First-principles data

(110)-oriented La3NPBi surface [P21/m, monoclinic], 7.7 Å film | GGA-PBEsol | surface energy γ 0.8 J m-2
(111)-oriented Cs2PoI6 surface [Fm-3m, cubic], 6.8 Å film | LDA | calculated band gap Eg 1.8 eV
TiCoNiZn [F-43m, cubic] | MS-PBEl | average DOS within approximately ±0.4 eV of the Fermi level 0.728 states/eV per atom
Fe3ZnC [Pm-3m, cubic], V_Fe^0, 35-atom cell, from the pure elements | r²SCAN | defect formation energy 0.9 eV
Ca3LaGe2 [Pmc21], (110) surface, 8.5 Å film | GGA-PBEsol | surface energy γ 0.9 J m-2
ordered Sn0.4Ge0.2Si0.4 [C2/m, monoclinic], P_Ge, 1 in 6 | optB86b-vdW (remark: doubtful: it includes the strain energy of another functional's geometry) | substitution energy E_sub 0.2 eV
CsCl-type RuSi, Sc_Ru, 1 in 16 | r²SCAN-L | average DOS within approximately ±0.4 eV of the Fermi level 0.341 states/eV per atom
Ti3NbAl2C2 [P3m1] | r²SCAN | cell parameter a 3.060 angstrom | c 13.82 angstrom